Computed values

[r²SCAN+rVV10] otherwise H-covered Ge(001)-2×1, reaction I* + H* → HI(g) (recombinative desorption) at the two atoms of one dimer (Ge-I and Sn-H), 2.56 nm² cell (remark: not checked against measurements): net reaction energy to the desorbed, separated products = 2.06 eV, energy of reaction to the adsorbed products (desorption not included) = 1.58 eV, E_des (product) = 0.47 eV
[rev-vdW-DF2] Si(111), with one OH on each top Si atom, ordered monolayer of the silanetriol C10H7F17O3Si (O-H* + R-Si(OH)3 → O-Si(OH)2R* + H2O, R = 1H,1H,2H,2H-perfluorodecyl), coverage 2.61 molecules nm⁻², 1 per surface cell (remark: this kind of calculation missed its lab check; such changes were mostly too negative; the silanes aren't cross-linked): work function change upon coating (vacuum level shift, no band bending) = 0.38 eV
[PBEsol + Landauer transport] Mo-terminated A15 Mo3Si(001) / 7 F atoms per nm² / Mo2Si-terminated A15 Mo3Si(001) junction, lower layer first, close-packed rows parallel (remark: the same calculation in r2SCAN missed its lab check on sharp joins of pure metals; an idealized interface; may not be converged; a lower structure may exist): RA = 2.01 fΩ m², mean electron reflection probability = 61.5 %, G/A (Landauer) = 0.3061 ×10¹⁵ S/m²
[r2SCAN] ferroelectric LiTaO3 in R3c, vanadium (V, which isn't a vacancy) on Ta's site: number of unpaired electrons in the +4 charge state = 0.0, number of unpaired electrons in the +3 charge state = 1, number of unpaired electrons in the +2 charge state = 0.0, number of unpaired electrons in the 0 charge state = 0.0, number of unpaired electrons in the -1 charge state = 1, number of unpaired electrons in the -2 charge state = 2
[CCSD(T) with measured sublimation enthalpies] reaction W(CO)6(g) + chd(g) → W(s) + C6H6(g) + 1/2 CHCCHCHCCH(g) + 3 CO2(g), chd: 1,3-cyclohexadiene: reaction enthalpy at 298 K = 0.12 eV
[r2SCAN] a-In–Ga–Zn–O with cation ratio In:Ga:Zn = 1:4:1, O atom (bonded to 2 In and 1 Ga; 3.94 Å from the defect) at interstitial H (charge +1; as a hydroxyl; nearest metals Ga at 2.2 Å, Zn at 2.4 Å, Ga at 2.7 Å, In at 2.8 Å and In at 2.9 Å) (remark: not checked against measurements; a learned potential made the glass; without the cell's charged background, about 0.2 eV higher per unit of positive charge; with the core hole its sign may differ): O 1s binding energy shift in the initial-state approximation, relative to the O mean in the pristine film = 0.25 eV, change in the atom's initial-state O 1s binding energy on introducing the defect = 0.13 eV
[LAK on r²SCAN geometries] bromine-doped CdTe (F-43m) with a dopant concentration of 4.5×10²⁰ atoms/cm³ (3.12% of the tellurium replaced), neutral dopants in a periodic supercell, lattice constants fixed at the undoped r2SCAN+rVV10 values, without SOC (remark: not checked against measurements): Fermi velocity relative to that of the undoped band, corrected for supercell zone folding = 0.96, spectral weight retained by the unfolded band at EF = 81 %, site-projected band weight on Br (Fermi surface) = 3.0 %, percentage contribution of the replaced atom to the undoped band at the Fermi level = 1.7 %
[RPBE//r²SCAN+rVV10] GaF3(01-12) surface at its five-coordinated site, reaction Ga(SCH3)2* + F* + CH3SH(g) → Ga(SCH3)3* + HF(g) at a top Ga atom (originally bonded to 5 F), 2.01 nm² slab cell (remark: not checked against measurements; a state may be metastable): ΔE_uptake of the ligand = 0.34 eV